Calculated properties

Q: What does r2SCAN give for an O atom (bonded to 2 In and 1 Ga; to 3 In and 1 Ga without the defect; 2.23 Å from the defect) at an O vacancy (charge +2; the missing O was bonded to 2 In and 1 Zn; nearest metals Zn at 2.0 Å, In at 2.1 Å, In at 2.3 Å, Zn at 2.7 Å and Zn at 3.1 Å) in am-InGaZnO₄ (remark: not checked against measurements; a learned potential made the glass; without the cell's charged background, about 0.2 eV higher per unit of positive charge; with the core hole its sign may differ)?
A: The O 1s binding energy shift without final-state effects, relative to the O average in the defect-free film is 0.44 eV and the initial-state chemical shift of the O 1s XPS binding energy from the same atom's defect-free value is 0.38 eV.